Calculated properties

1. Li2O in Pnma, Pd substituting for Li (3-fold site), 6.25% Pd: DFT (r2SCAN) total spin magnetic moment of the cell 1 μB, largest on-site spin moment 0.668 μB
2. ordered W0.5Mo0.5STe in Pm, #6, freestanding sheet, 1L: GW (G0W0 from r2SCAN) theoretical Eg 2.16 eV
3. RuNi2Cu2Al5 in P4/mmm, (110) surface, 8.4 Å film: hybrid DFT (HSE06) density of states within about 0.2 eV of the Fermi energy 0.284 states/eV per atom
4. ZnRh2Ge in P4/mmm, #123: DFT (PBEsol) elastic constant C13 167.0 GPa, elastic constant C33 261.1 GPa, elastic constant C44 58.61 GPa, Poisson's ratio (Hill) 0.373, polycrystalline P-wave velocity 5.135 km/s, transverse elastic wave velocity in the polycrystal 2.309 km/s
5. SnGe3Si3 in Cm, #8, Al on the Si site (site 5 of 6), sublattice concentration 1/18: hybrid DFT (HSE06) theoretical widest DOS gap near the Fermi level EF 0.379 eV, theoretical HOMO-LUMO energy gap ΔEHL 0.000 eV
6. (11-20) AlInLa surface in P-6m2, #187, 11.9-Å-thick slab: DFT (PBEsol) mean nearest-neighbor separation 2.956 Å, vertical distance between the film's topmost and bottommost nuclei 9.924 Å, minimum interatomic distance 2.753 Å
7. AlZn3Sc4 in R-3m, #166: HSE12 theoretical Eg 0.00 eV
8. PbIn9Zr4Mg2 in Cm, #8, dopant pair: middle: MS0 (remark: doubtful: it includes the strain energy of another functional's geometry) pair interaction energy (negative = attractive) -0.074 eV